Calculated properties

When I6In2LaNa [R3] is calculated with PET-OMat-S (machine-learned potential), the elastic stiffness coefficient c44 is 4.78 GPa, the Poisson's ratio (Hill) is 0.343, the polycrystalline longitudinal sound velocity is 1.981 km s⁻¹, the polycrystalline transverse sound velocity is 0.968 km s⁻¹ and the Debye temperature from elastic wave velocities is 89.80 K.